1. amorphous SiO2 film surface with an areal OH density of 4.1/nm², Mo(CO)6 adsorbed on a full inhibitor layer of (dimethylamino)trimethylsilane (bound by SiMe3(NMe2) + H* → SiC3H9* + C2H7N; 2.8 per nm²), less one molecule per cell,, A = 1.45 nm², P = 10 Pa: transition-state theory on optB88-vdW//r2SCAN+rVV10 (remark: not checked against measurements; one patch of a glass that a learned potential made; the slab has a lower form; with estimated vibrations) log10 of the equilibrium fractional coverage by the intact molecule, ignoring reactions (250 °C) -5.7